Computed values

RbKAgBr3 (P21/m) | r²SCAN+rVV10 | electrons per atom (filled shells, Br 4p): 5.7 | band centre from the valence band top (filled shells, Br 4p): -1.13 eV
Ni5IrGa6 (C2/m) | DFT (r2SCAN) | electrons per atom (filled shells, Ni 3d): 8.9 | band centre from the Fermi level (filled shells, Ni 3d): -2.20 eV | electrons per atom (filled shells, Ir 5d): 8.1 | band centre from the Fermi level (filled shells, Ir 5d): -3.53 eV | electrons per atom (filled shells, Ga 4s): 1.0 | band centre from the Fermi level (filled shells, Ga 4s): -8.06 eV
cerium nickel phosphide (CeNiP2) (I-4m2, no. 119) | DFT (r2SCAN) | electrons per atom (filled shells, Ce 5d): 2.5 | electrons per atom (filled shells, Ce 4f): 1.1 | band centre from the Fermi level (filled shells, Ce 4f): -0.92 eV | electrons per atom (filled shells, Ni 3d): 8.8 | band centre from the Fermi level (filled shells, Ni 3d): -2.46 eV | electrons per atom (filled shells, P 3p): 3.5
Cs2MnI2Br4 (I4/mmm) | r²SCAN+U+rVV10 | electrons per atom (filled shells, Cs 5p): 6.0 | band centre from the valence band top (filled shells, Cs 5p): -7.40 eV | electrons per atom (filled shells, Mn 3d): 5.2 | band centre from the valence band top (filled shells, Mn 3d): -4.18 eV | electrons per atom (filled shells, I 5p): 5.3 | band centre from the valence band top (filled shells, I 5p): -1.32 eV
Dy(NO3)3 (P21/c) | r²SCAN+rVV10 | electrons per atom (filled shells, Dy 5d): 1.2 | band centre from the valence band top (filled shells, Dy 5d): -4.23 eV | electrons per atom (filled shells, N 2p): 1.8 | band centre from the valence band top (filled shells, N 2p): -7.56 eV | electrons per atom (filled shells, O 2p): 4.4 | band centre from the valence band top (filled shells, O 2p): -3.01 eV
GdYbRh2B2N2 (P4mm) | DFT (r2SCAN) | electrons per atom (filled shells, N 2p): 4.0 | band centre from the Fermi level (filled shells, N 2p): -4.29 eV
Sc4SiPSe2 (P2/m, no. 10) | DFT (r2SCAN) | electrons per atom (filled shells, Sc 3d): 1.8 | band centre from the Fermi level (filled shells, Sc 3d): -3.00 eV | electrons per atom (filled shells, Si 3p): 3.4 | band centre from the Fermi level (filled shells, Si 3p): -2.09 eV | electrons per atom (filled shells, P 3p): 4.1 | band centre from the Fermi level (filled shells, P 3p): -3.37 eV
cesium manganese zirconium selenide (CsMnZrSe3) (Cmcm, no. 63) | r²SCAN+rVV10 | electrons per atom (filled shells, Cs 5p): 6.0 | band centre from the Fermi level (filled shells, Cs 5p): -9.69 eV | electrons per atom (filled shells, Mn 3d): 5.5 | band centre from the Fermi level (filled shells, Mn 3d): -3.41 eV | electrons per atom (filled shells, Zr 4d): 2.9 | electrons per atom (filled shells, Se 4p): 4.8
Fr3NaMn2Cl8 (P-3m1) | r²SCAN+U+rVV10 | electrons per atom (filled shells, Mn 3d): 5.2 | band centre from the valence band top (filled shells, Mn 3d): -2.31 eV | electrons per atom (filled shells, Cl 3p): 5.7 | band centre from the valence band top (filled shells, Cl 3p): -1.72 eV
thorium gold silicide (ThAuSi) (P-6m2, no. 187) | DFT (r2SCAN) | electrons per atom (filled shells, Th 6d): 2.9 | band centre from the Fermi level (filled shells, Th 6d): -2.49 eV | electrons per atom (filled shells, Th 5f): 0.5 | band centre from the Fermi level (filled shells, Th 5f): -2.10 eV | electrons per atom (filled shells, Au 5d): 9.4 | band centre from the Fermi level (filled shells, Au 5d): -5.71 eV
Ba3FeSbO7 (I4mm) | r²SCAN+U | electrons per atom (filled shells, Sb 5p): 1.1 | band centre from the valence band top (filled shells, Sb 5p): -5.87 eV | electrons per atom (filled shells, O 2p): 5.2 | band centre from the valence band top (filled shells, O 2p): -2.62 eV
La4Pt3Sn intermetallic (Pmm2, no. 25) | DFT (r2SCAN) | electrons per atom (filled shells, Sn 5s): 1.3 | band centre from the Fermi level (filled shells, Sn 5s): -7.26 eV | electrons per atom (filled shells, Sn 5p): 2.8 | band centre from the Fermi level (filled shells, Sn 5p): -1.86 eV
Mg2As2O5 (P-1) | DFT (r2SCAN) | electrons per atom (filled shells, As 4s): 1.3 | band centre from the valence band top (filled shells, As 4s): -7.11 eV | electrons per atom (filled shells, As 4p): 1.7 | band centre from the valence band top (filled shells, As 4p): -4.13 eV | electrons per atom (filled shells, O 2p): 5.2 | band centre from the valence band top (filled shells, O 2p): -3.48 eV
Mg2Cd3TeS4 (I-4m2) | r²SCAN+rVV10 | electrons per atom (filled shells, Cd 4d): 10 | band centre from the valence band top (filled shells, Cd 4d): -8.30 eV | electrons per atom (filled shells, Te 5s): 1.9 | band centre from the valence band top (filled shells, Te 5s): -10.74 eV | electrons per atom (filled shells, Te 5p): 5.1 | band centre from the valence band top (filled shells, Te 5p): -1.92 eV
strontium cadmium manganese fluoride (SrCdMn2F8) (Cmmm, no. 65) | r²SCAN+U | electrons per atom (filled shells, Cd 4d): 10 | band centre from the valence band top (filled shells, Cd 4d): -7.01 eV | electrons per atom (filled shells, Mn 3d): 5.1 | band centre from the valence band top (filled shells, Mn 3d): -1.84 eV | electrons per atom (filled shells, F 2p): 5.8 | band centre from the valence band top (filled shells, F 2p): -4.08 eV
RhTeAt (C2/m) | r²SCAN+rVV10 | electrons per atom (filled shells, At 6p): 5.1 | band centre from the valence band top (filled shells, At 6p): -3.32 eV
yttrium platinum antimonide (Y2PtSb) (Amm2, no. 38) | r²SCAN+rVV10 | electrons per atom (filled shells, Y 4d): 2.0 | band centre from the Fermi level (filled shells, Y 4d): -2.73 eV | electrons per atom (filled shells, Pt 5d): 9.0 | band centre from the Fermi level (filled shells, Pt 5d): -3.48 eV | electrons per atom (filled shells, Sb 5s): 1.5 | band centre from the Fermi level (filled shells, Sb 5s): -10.31 eV
Ni12Al3Sn intermetallic (P4/mmm, no. 123) | DFT (r2SCAN) | electrons per atom (filled shells, Sn 5p): 2.9 | band centre from the Fermi level (filled shells, Sn 5p): -4.70 eV
YCoSn intermetallic (Pnma, no. 62) | DFT (r2SCAN) | electrons per atom (filled shells, Y 4d): 2.2 | band centre from the Fermi level (filled shells, Y 4d): -2.17 eV | electrons per atom (filled shells, Co 3d): 7.8 | band centre from the Fermi level (filled shells, Co 3d): -2.19 eV | electrons per atom (filled shells, Sn 5s): 1.4 | band centre from the Fermi level (filled shells, Sn 5s): -7.97 eV
Sr2Pt3O9 (I23) | DFT (r2SCAN) | electrons per atom (filled shells, Pt 5d): 7.4 | band centre from the Fermi level (filled shells, Pt 5d): -4.29 eV | electrons per atom (filled shells, O 2p): 4.9 | band centre from the Fermi level (filled shells, O 2p): -3.36 eV
YSc2Pd4Al intermetallic (R-3m, no. 166) | DFT (r2SCAN) | electrons per atom (filled shells, Y 4d): 2.0 | band centre from the Fermi level (filled shells, Y 4d): -2.22 eV | electrons per atom (filled shells, Sc 3d): 1.7 | band centre from the Fermi level (filled shells, Sc 3d): -2.41 eV | electrons per atom (filled shells, Pd 4d): 9.3 | band centre from the Fermi level (filled shells, Pd 4d): -3.59 eV
Cs2PdCl2F4 (I4/mmm, no. 139) | DFT (r2SCAN) | electrons per atom (filled shells, Cs 5p): 6.0 | band centre from the valence band top (filled shells, Cs 5p): -5.49 eV | electrons per atom (filled shells, Pd 4d): 7.8 | band centre from the valence band top (filled shells, Pd 4d): -3.30 eV | electrons per atom (filled shells, Cl 3p): 5.4 | band centre from the valence band top (filled shells, Cl 3p): -1.04 eV
Sc2AsSe (Pmmn, no. 59) | DFT (r2SCAN) | electrons per atom (filled shells, Sc 3d): 1.9 | band centre from the Fermi level (filled shells, Sc 3d): -3.31 eV | electrons per atom (filled shells, As 4s): 1.6 | band centre from the Fermi level (filled shells, As 4s): -11.67 eV | electrons per atom (filled shells, As 4p): 4.1 | band centre from the Fermi level (filled shells, As 4p): -3.51 eV
W7Mo5 intermetallic (Cmmm, no. 65) | DFT (r2SCAN) | electrons per atom (filled shells, W 5d): 4.9 | band centre from the Fermi level (filled shells, W 5d): -3.18 eV | electrons per atom (filled shells, Mo 4d): 5.2 | band centre from the Fermi level (filled shells, Mo 4d): -3.06 eV
Zr6InBi2 intermetallic (P-62m, no. 189) | DFT (r2SCAN) | electrons per atom (filled shells, Zr 4d): 3.1 | band centre from the Fermi level (filled shells, Zr 4d): -1.51 eV | electrons per atom (filled shells, In 5s): 1.1 | band centre from the Fermi level (filled shells, In 5s): -6.23 eV | electrons per atom (filled shells, In 5p): 2.5 | band centre from the Fermi level (filled shells, In 5p): -2.06 eV
Mg2ZrIn5 (I4/mmm) | DFT (r2SCAN) | electrons per atom (filled shells, Zr 4d): 3.2 | band centre from the Fermi level (filled shells, Zr 4d): -2.02 eV | electrons per atom (filled shells, In 5s): 1.3 | band centre from the Fermi level (filled shells, In 5s): -5.63 eV | electrons per atom (filled shells, In 5p): 2.3 | band centre from the Fermi level (filled shells, In 5p): -3.39 eV
NaUSiO5 (C2/c, no. 15) | r²SCAN+U | electrons per atom (filled shells, O 2p): 4.9 | band centre from the valence band top (filled shells, O 2p): -3.07 eV
Ni2Cu3Al (Cmmm) | DFT (r2SCAN) | electrons per atom (filled shells, Ni 3d): 9.0 | band centre from the Fermi level (filled shells, Ni 3d): -1.73 eV | electrons per atom (filled shells, Cu 3d): 9.7 | band centre from the Fermi level (filled shells, Cu 3d): -3.36 eV | electrons per atom (filled shells, Al 3p): 2.6 | band centre from the Fermi level (filled shells, Al 3p): -4.45 eV
La6Mg2FeCo (R3m) | DFT (r2SCAN) | electrons per atom (filled shells, Co 3d): 7.9 | band centre from the Fermi level (filled shells, Co 3d): -2.09 eV
CH10BN3 (I41/amd, no. 141) | r²SCAN+rVV10 | electrons per atom (filled shells, C 2p): 1.8 | band centre from the valence band top (filled shells, C 2p): -6.15 eV | electrons per atom (filled shells, H 1s): 0.7 | band centre from the valence band top (filled shells, H 1s): -4.42 eV | electrons per atom (filled shells, B 2p): 2.9 | band centre from the valence band top (filled shells, B 2p): -0.95 eV
Ba2AuAs2 (C2/m) | r²SCAN+rVV10 | electrons per atom (filled shells, As 4p): 4.4 | band centre from the Fermi level (filled shells, As 4p): -2.58 eV
Zr2Mn3Fe (Ama2) | DFT (r2SCAN) | electrons per atom (filled shells, Zr 4d): 3.2 | band centre from the Fermi level (filled shells, Zr 4d): -1.77 eV | electrons per atom (filled shells, Mn 3d): 5.7 | band centre from the Fermi level (filled shells, Mn 3d): -2.67 eV | electrons per atom (filled shells, Fe 3d): 6.7 | band centre from the Fermi level (filled shells, Fe 3d): -2.48 eV